Calculated properties

ScPt2Cu intermetallic in P4/mmm, No. 123 was studied in r2SCAN, where its shear modulus equals 77.8 GPa, its E equals 205 GPa, its Poisson's coefficient ν equals 0.32, its calculated density equals 13.7 g/cm³, its incompressibility K equals 186 GPa and its Ranganathan–Ostoja-Starzewski anisotropy index equals 0.30.

HgGa2Se2 in R-3m was studied in r2SCAN+rVV10, where its shear modulus equals 14.3 GPa, its E equals 36.3 GPa, its Poisson's coefficient ν equals 0.27, its calculated density equals 6.28 g/cm³, its incompressibility K equals 23.3 GPa and its Ranganathan–Ostoja-Starzewski anisotropy index equals 4.0.

Within r2SCAN, scandium tin sulfide (Sc4SnS2) in Cmcm, No. 63 is found to have a shear modulus of 45.3 GPa, an E of 116 GPa, a Poisson's coefficient ν of 0.28, a calculated density of 4.19 g/cm³, an incompressibility K of 89.1 GPa and a Ranganathan–Ostoja-Starzewski anisotropy index of 0.92.

Within r2SCAN, Sc4CuAg3 intermetallic in P4/mmm, No. 123 is found to have a shear modulus of 36.3 GPa, an E of 96.1 GPa, a Poisson's coefficient ν of 0.32, a calculated density of 6.14 g/cm³, an incompressibility K of 90.4 GPa and a Ranganathan–Ostoja-Starzewski anisotropy index of 0.59.

PdPtGa4 in P4/mmm was studied in r2SCAN, where its shear modulus equals 20.9 GPa, its E equals 59.4 GPa, its Poisson's coefficient ν equals 0.42, its calculated density equals 9.26 g/cm³, its incompressibility K equals 122 GPa and its Ranganathan–Ostoja-Starzewski anisotropy index equals 0.70.

Ti4Mo3 intermetallic in Cm, No. 8 was studied in r2SCAN, where its shear modulus equals 52.5 GPa, its E equals 142 GPa, its Poisson's coefficient ν equals 0.35, its calculated density equals 7.04 g/cm³, its incompressibility K equals 160 GPa and its Ranganathan–Ostoja-Starzewski anisotropy index equals 0.49.

GdBe13 intermetallic in Fm-3c, No. 226 was studied in r2SCAN, where its shear modulus equals 132 GPa, its E equals 284 GPa, its Poisson's coefficient ν equals 0.08, its calculated density equals 3.42 g/cm³, its incompressibility K equals 112 GPa and its Ranganathan–Ostoja-Starzewski anisotropy index equals 0.02. In the lab, it shows a density of 3.363 g/cm³ (X-ray density).

Within r2SCAN, Hf2V3Co intermetallic in R-3m, No. 166 is found to have a shear modulus of 68.6 GPa, an E of 182 GPa, a Poisson's coefficient ν of 0.33, a calculated density of 10.2 g/cm³, an incompressibility K of 174 GPa and a Ranganathan–Ostoja-Starzewski anisotropy index of 0.28.

LaNbGe in P4/nmm was studied in r2SCAN, where its shear modulus equals 39.4 GPa, its E equals 100 GPa, its Poisson's coefficient ν equals 0.27, its calculated density equals 7.07 g/cm³, its incompressibility K equals 71.2 GPa and its Ranganathan–Ostoja-Starzewski anisotropy index equals 1.0.

Sn(BF4)2 in C2/m was studied in r2SCAN+rVV10, where its shear modulus equals 13.0 GPa, its E equals 35.5 GPa, its Poisson's coefficient ν equals 0.37, its calculated density equals 3.80 g/cm³, its incompressibility K equals 41.8 GPa and its Ranganathan–Ostoja-Starzewski anisotropy index equals 6.9.

Within r2SCAN, Zr4NiCu in I422 is found to have a shear modulus of 16.2 GPa, an E of 46.6 GPa, a Poisson's coefficient ν of 0.43, a calculated density of 7.23 g/cm³, an incompressibility K of 116 GPa and a Ranganathan–Ostoja-Starzewski anisotropy index of 1.4.

ZrAuZn4 intermetallic in P6/mmm, No. 191 was studied in r2SCAN, where its shear modulus equals 46.6 GPa, its E equals 123 GPa, its Poisson's coefficient ν equals 0.32, its calculated density equals 9.52 g/cm³, its incompressibility K equals 117 GPa and its Ranganathan–Ostoja-Starzewski anisotropy index equals 0.71.

Within r2SCAN, YCu2 intermetallic in Imma, No. 74 is found to have a shear modulus of 18.8 GPa, an E of 52.6 GPa, a Poisson's coefficient ν of 0.40, a calculated density of 6.78 g/cm³, an incompressibility K of 86.4 GPa and a Ranganathan–Ostoja-Starzewski anisotropy index of 0.87.

Within r2SCAN, calcium palladium germanide (CaPd2Ge) in Cmcm, No. 63 is found to have a shear modulus of 30.3 GPa, an E of 79.9 GPa, a Poisson's coefficient ν of 0.32, a calculated density of 7.23 g/cm³, an incompressibility K of 72.5 GPa and a Ranganathan–Ostoja-Starzewski anisotropy index of 1.3.

RbNbO8P2 in P2_1/c, No. 14 was studied in r2SCAN, where its shear modulus equals 20.8 GPa, its E equals 51.9 GPa, its Poisson's coefficient ν equals 0.25, its calculated density equals 3.27 g/cm³, its incompressibility K equals 34.1 GPa and its Ranganathan–Ostoja-Starzewski anisotropy index equals 1.3.

As2O2Cl6 in P2_1/c, No. 14 was studied in r2SCAN+rVV10, where its shear modulus equals 7.5 GPa, its E equals 18.4 GPa, its Poisson's coefficient ν equals 0.23, its calculated density equals 2.85 g/cm³, its incompressibility K equals 11.2 GPa and its Ranganathan–Ostoja-Starzewski anisotropy index equals 0.47.

Within r2SCAN+rVV10, wurtz-stannite GaCd2AgSe4 is found to have a shear modulus of 15.3 GPa, an E of 42.1 GPa, a Poisson's coefficient ν of 0.38, a calculated density of 5.64 g/cm³, an incompressibility K of 56.3 GPa and a Ranganathan–Ostoja-Starzewski anisotropy index of 0.24. In experiments on GaCd2AgSe4 (orthorhombic wurtzite superstructure), the density is 5.763 g/cm³ (calculated from lattice parameters).

Fe3Co4Ge2 in P-3m1 was studied in r2SCAN, where its shear modulus equals 93.2 GPa, its E equals 238 GPa, its Poisson's coefficient ν equals 0.28, its calculated density equals 8.72 g/cm³, its incompressibility K equals 179 GPa and its Ranganathan–Ostoja-Starzewski anisotropy index equals 0.94.

magnesium manganese tin oxide (MgMn2SnO6) in R3, No. 146 was studied in r2SCAN+U, where its shear modulus equals 77.8 GPa, its E equals 202 GPa, its Poisson's coefficient ν equals 0.30, its calculated density equals 5.35 g/cm³, its incompressibility K equals 168 GPa and its Ranganathan–Ostoja-Starzewski anisotropy index equals 0.17.

barium yttrium manganese phosphide (BaYMn4P4) in P4/mmm, No. 123 was studied in r2SCAN, where its shear modulus equals 42.6 GPa, its E equals 104 GPa, its Poisson's coefficient ν equals 0.22, its calculated density equals 5.14 g/cm³, its incompressibility K equals 59.0 GPa and its Ranganathan–Ostoja-Starzewski anisotropy index equals 0.44.

Within r2SCAN+rVV10, thallium samarium sulfide (TlSmS2) in R-3m, No. 166 is found to have a shear modulus of 28.4 GPa, an E of 71.7 GPa, a Poisson's coefficient ν of 0.26, a calculated density of 6.48 g/cm³, an incompressibility K of 50.7 GPa and a Ranganathan–Ostoja-Starzewski anisotropy index of 0.65.

SrAu4Cd2 intermetallic in I4/mmm, No. 139 was studied in r2SCAN, where its shear modulus equals 24.3 GPa, its E equals 66.8 GPa, its Poisson's coefficient ν equals 0.37, its calculated density equals 12.4 g/cm³, its incompressibility K equals 87.2 GPa and its Ranganathan–Ostoja-Starzewski anisotropy index equals 0.56.

Ag2In2SnS6 in C2/m was studied in r2SCAN, where its shear modulus equals 19.5 GPa, its E equals 50.3 GPa, its Poisson's coefficient ν equals 0.29, its calculated density equals 5.21 g/cm³, its incompressibility K equals 22.9 GPa and its Ranganathan–Ostoja-Starzewski anisotropy index equals 7.0.

Within r2SCAN+U, ZnCoGeO4 in P4122 is found to have a shear modulus of 78.3 GPa, an E of 206 GPa, a Poisson's coefficient ν of 0.32, a calculated density of 5.96 g/cm³, an incompressibility K of 186 GPa and a Ranganathan–Ostoja-Starzewski anisotropy index of 0.59.

Within r2SCAN, strontium palladium iridium oxide (Sr2PdIrO6) in C2/m, No. 12 is found to have a shear modulus of 40.1 GPa, an E of 109 GPa, a Poisson's coefficient ν of 0.36, a calculated density of 7.00 g/cm³, an incompressibility K of 119 GPa and a Ranganathan–Ostoja-Starzewski anisotropy index of 3.2.

Within r2SCAN, RbBrF6 in R-3m is found to have a shear modulus of 7.9 GPa, an E of 20.7 GPa, a Poisson's coefficient ν of 0.31, a calculated density of 3.52 g/cm³, an incompressibility K of 18.3 GPa and a Ranganathan–Ostoja-Starzewski anisotropy index of 2.1.

Within r2SCAN+rVV10, 1T-TiS2 in P-3m1 is found to have a shear modulus of 30.9 GPa, an E of 74.5 GPa, a Poisson's coefficient ν of 0.21, a calculated density of 3.22 g/cm³, an incompressibility K of 33.4 GPa and a Ranganathan–Ostoja-Starzewski anisotropy index of 3.8. Experimentally, it has a density of 3.22 g/cm³ (hexagonal) and a bulk modulus of 45.9 GPa.

barium zinc phosphide (Ba2ZnP2) in Cmc2_1, No. 36 was studied in r2SCAN+rVV10, where its shear modulus equals 22.7 GPa, its E equals 57.3 GPa, its Poisson's coefficient ν equals 0.26, its calculated density equals 4.52 g/cm³, its incompressibility K equals 39.0 GPa and its Ranganathan–Ostoja-Starzewski anisotropy index equals 1.1.

BaSr4Pt intermetallic in C2/c, No. 15 was studied in r2SCAN, where its shear modulus equals 8.4 GPa, its E equals 20.7 GPa, its Poisson's coefficient ν equals 0.23, its calculated density equals 3.83 g/cm³, its incompressibility K equals 12.4 GPa and its Ranganathan–Ostoja-Starzewski anisotropy index equals 1.1.

nickel gallium selenide (Ni5GaSe2) in I4/mmm, No. 139 was studied in r2SCAN+rVV10, where its shear modulus equals 38.3 GPa, its E equals 94.3 GPa, its Poisson's coefficient ν equals 0.23, its calculated density equals 7.49 g/cm³, its incompressibility K equals 52.4 GPa and its Ranganathan–Ostoja-Starzewski anisotropy index equals 2.0.

Within r2SCAN+U, SrCaCo(PO4)2 in P-1 is found to have a shear modulus of 39.1 GPa, an E of 102 GPa, a Poisson's coefficient ν of 0.30, a calculated density of 3.81 g/cm³, an incompressibility K of 82.0 GPa and a Ranganathan–Ostoja-Starzewski anisotropy index of 0.40.

Within r2SCAN+rVV10, C12H8Cu2N4S3 in P2/c, No. 13 is found to have a shear modulus of 6.2 GPa, an E of 16.5 GPa, a Poisson's coefficient ν of 0.32, a calculated density of 2.03 g/cm³, an incompressibility K of 15.0 GPa and a Ranganathan–Ostoja-Starzewski anisotropy index of 1.7.